Calculated properties

When Hf5TiIn4 in P4/mmm is calculated with r²SCAN, the density of states at the Fermi level is 0.77 per eV per atom.
We ran r²SCAN on tetragonal Zr$_4$ZnGa in I422, tetragonal and found that its density of states at the Fermi level is 0.67 per eV per atom.
When tetragonal Y$_2$MgAg$_4$Al$_3$ in P-4m2, tetragonal is calculated with r²SCAN, the density of states at the Fermi level is 0.61 per eV per atom.
We ran r²SCAN on orthorhombic La$_2$MnScS$_5$ in Cmc2$_1$, orthorhombic and found that its density of states at the Fermi level is 0.44 per eV per atom.
We ran r²SCAN on tetragonal FeRh$_3$Zn$_2$ in P4/mmm, tetragonal and found that its density of states at the Fermi level is 0.28 per eV per atom.
We ran r²SCAN on orthorhombic Pt$_5$Ag$_3$ in Amm2, orthorhombic and found that its density of states at the Fermi level is 0.84 per eV per atom.
We ran r²SCAN on cubic CmPd$_3$ in Pm-3m, cubic and found that its density of states at the Fermi level is 0.25 per eV per atom.
When orthorhombic Eu$_2$Ta$_2$O$_7$ in Cmcm, orthorhombic is calculated with r²SCAN, the density of states at the Fermi level is 0.44 per eV per atom.